First-principles data

Q: What does DFT-r2SCAN give for ordered Hg1.5Zn0.5SCl2 (space group P63mc)?
A: The energy of formation is -0.79 eV/atom.

Task: estimate the vdW-DF3-opt2 result for W2LiN4H3 (space group R3m).
Answer: energy of formation -0.64 eV/atom

Q: What does DFT-r2SCAN give for TlPd2 (space group P63/mmc)?
A: The energy of formation is -0.22 eV/atom.

Q: What does DFT-r2SCAN give for PdCuTlSe5 (space group P21/m)?
A: The energy of formation is -0.28 eV/atom.

Task: estimate the DFT-HSE06 result for BaSrO2 (space group Fd-3m).
Answer: energy of formation -2.64 eV/atom

Q: What does rev-vdW-DF2 give for ScPtKTe4 (space group P3m1)?
A: The energy of formation is -0.82 eV/atom.

Q: What does DFT-r2SCAN give for Hf3Rh5 (space group Pbam)?
A: The energy of formation is -0.94 eV/atom.

Task: estimate the DFT-r2SCAN result for LiNbO2 (space group P63/mmc).
Answer: energy of formation -2.61 eV/atom

Task: estimate the r2SCAN+rVV10 result for BeCaI4 (space group Pmn21).
Answer: energy of formation -1.17 eV/atom

Task: estimate the DFT-r2SCAN result for NiTaSi (space group P-62m).
Answer: energy of formation -0.61 eV/atom

Q: What does DFT-r2SCAN give for KCu4AsS4 (space group P21)?
A: The energy of formation is -0.47 eV/atom.

Task: estimate the DFT-r2SCAN result for Zn8I2O15 (space group P-31m).
Answer: energy of formation -1.04 eV/atom